First-principles data

crystal	symmetry	system	method	electron affinity (EA) [eV]
Ag2AlGaTe4	I-4, no. 82	(101) surface, outermost layer Te, subsurface Ga, from the bulk band edges	HSE06	3.91